Computed values

Calculations on Br substituting for Te (6-fold site) in GeBi2Te4 (R-3m) (1 in 16) with PET-OMat-S (machine-learned potential) (remark: doubtful: it includes the strain energy of another functional's geometry) yield a ΔE$_{sub}$ of -0.5 eV.

Calculations on a Ge atom occupying an Al lattice site (site 1 of 2) in Al2 B1 Ga1 Sb4 (P3m1) (1 in 8) with GGA-PBEsol yield a ΔE$_{sub}$ of 0.9 eV.

With r2SCAN+SOC, we obtain for a W atom occupying a Nb lattice site in ordered Ta$_{0.5}$Nb$_{0.5}$C (Pmma) (1 in 8) (remark: doubtful: it includes the strain energy of another functional's geometry) a ΔE$_{sub}$ of 1.4 eV.

Calculations on a Cl atom occupying an O lattice site (next to 1 Cd and 3 Sn) in cadmium tin oxide (CdSn$_2$O$_3$) (C2/m) (1 in 18) with PBEsol+D3(BJ) (remark: doubtful: it includes the strain energy of another functional's geometry) yield a ΔE$_{sub}$ of 2.0 eV.

With GGA-PBE, we obtain for S substituting for B in LuNi2B2C (I4/mmm) (1 in 10) (remark: doubtful: it includes the strain energy of another functional's geometry) a ΔE$_{sub}$ of 1.3 eV.

With GGA-PBEsol, we obtain for an Y atom occupying a Lu lattice site in rocksalt LuSe (Fm-3m) (1 in 16) (remark: doubtful: it includes the strain energy of another functional's geometry) a ΔE$_{sub}$ of -0.5 eV.

With PBEsol+D3(BJ), we obtain for a substitutional Bi dopant in Te (P3$_1$21) (1 in 27) (remark: doubtful: it includes the strain energy of another functional's geometry) a ΔE$_{sub}$ of -0.4 eV.

Calculations on a Pb atom occupying a Ga lattice site in ordered In$_{0.5}$Ga$_{0.5}$P (Pmn2$_1$) (under -2.25% of biaxial strain in the (001) plane, 1 in 8) with r2SCAN+rVV10 (remark: doubtful: it includes the strain energy of another functional's geometry) yield a ΔE$_{sub}$ of 2.4 eV.

With r²SCAN, we obtain for a Bi atom occupying a Hf lattice site in Ge1 Hf1 O8 Ti1 Zr1 (I-4) (1 in 4) (remark: doubtful: it includes the strain energy of another functional's geometry) a ΔE$_{sub}$ of 9.0 eV.

With GGA-PBE, we obtain for Ga substituting for Al (10-fold site) in PtCuAl4 (R-3m) (1 in 16) (remark: doubtful: it includes the strain energy of another functional's geometry) a ΔE$_{sub}$ of 0.2 eV.

With GGA-PBE, we obtain for an As atom occupying a Se lattice site (site 4 of 4) in niobium tungsten selenide (NbWSe$_4$) (P-3m1) (1 in 24) (remark: doubtful: it includes the strain energy of another functional's geometry) a ΔE$_{sub}$ of 1.7 eV.

With PET-OMat-S (machine-learned potential), we obtain for a Br atom occupying a Te lattice site in palladium telluride (PdTe$_2$) (P-3m1) (under +0.8% of biaxial strain in the (0001) plane, 1 in 18) a ΔE$_{sub}$ of -0.1 eV.

With GGA-PBE, we obtain for an Al atom occupying a Ge lattice site (site 2 of 2) in ordered Ge$_{0.3}$Si$_{0.7}$ (Cm) (1 in 9) a ΔE$_{sub}$ of 0.6 eV.

Calculations on Sb substituting for Te (site 5 of 5) in MgZn4Te5 (Cm) (1 in 15) with SevenNet-0 (machine-learned potential) yield a ΔE$_{sub}$ of 0.9 eV.

With DFT-LDA, we obtain for P substituting for Se in Mo2S2SeTe (P3m1) (1 in 4) (remark: doubtful: it includes the strain energy of another functional's geometry) a ΔE$_{sub}$ of 1.1 eV.

Calculations on In substituting for Al in Fe3Al (Fm-3m) (1 in 8) with PET-OMat-S (machine-learned potential) yield a ΔE$_{sub}$ of 1.7 eV.